Computed values

With BLYP, we obtain for a 2D slab of tin vanadium selenide Sn2VSe6 an electronic DOS in a window of about ±0.2 eV centered on the Fermi energy of 0.487 states/eV per atom, a spin polarization around the Fermi energy of 50.85 % and a highest spin moment of any atom of 1.049 Bohr magnetons.
With PBE, we obtain for fluorite-type PtGa2 (space group Fm-3m) a bulk elastic modulus of 112 GPa.
With vdW-DF-cx, we obtain for AgAuB2C2 (space group P-3m1) (ε_biax = -3% in the (0001) plane) an electronic DOS in a window of about ±0.2 eV centered on the Fermi energy of 0.245 states/eV per atom.
Calculations on LaYH6O6 (space group P-6) with PBEsol yield an enthalpy of formation of -2.03 eV atom⁻¹.
Calculations on ZrSF2 (space group P4/mmm) with AM05 yield a cell volume per atom of 21.2 Å3/atom.
With HSE06@PBE, we obtain for Ca2NH (space group P-3m1) (+4.5% shear strain between [11-20] and [1-100]) a theoretical lowest direct band-gap energy E_dir of 2.681 eV.
Experimentally, unstrained CrCo2Al (Fm-3m) has a saturation moment per atom of 0.388 μB. With LDA, we obtain for CrCo2Al (space group Fm-3m) (+1% biaxial strain in the (111) plane) a magnetic moment of 0.75 μ_B/atom.
With LDA, we obtain for the cobalt iodide CoI2 (space group R-3m) (at a pressure of 3 GPa) a theoretical energy band gap of 0.00 eV.